DFT results

* MnNbCo4 (Pmma), (2+2) SL: PBEsol formation energy -0.04 eV per atom